Computed values

We ran B3LYP-D4/C-PCM with 12 explicit outer waters on aqueous [Sc(C6H5O2)(H2O)6]²⁺ (pentagonal bipyramidal, singlet, ligand bound by 1 phenolic O, protonated at phenolic O; ligand, in any protonation state: catecholate) and found that its mean bond length from Sc to the ligand's phenolic O is 1.943 Å, its d_avg(Sc–OH₂) is 2.249 Å, its number of solute–outer water hydrogen bonds with the solute as donor is 10 and its n_HB accepted from outer-shell waters is 3.